Q: What does DFT-r2SCAN give for Rb₂KCdF₆ (space group P-1, No. 2)?
A: The calculated band-gap energy is 0.00 eV.